Calculated properties

Compound	Case	Method	Remark	+2/+1 trap level above the valence band edge of amorphous InGaZn$_{4}$O$_{7}$ [eV]	+1/0 trap level above the valence band edge of amorphous InGaZn$_{4}$O$_{7}$ [eV]
O interstitial near the amorphous HfO$_{2}$/amorphous InGaZn$_{4}$O$_{7}$ interface	distance to interface 2 = 4.0 Å, in a-InGaZn$_{4}$O$_{7}$, CN(O) = 1 at q = +2, CN(Zn) = 4 at q = -2	r²SCAN	one site in one model; the glass itself may hold the carrier; not converged with the cell's size; the same calculation in HSE06 missed its lab check	0.37	0.43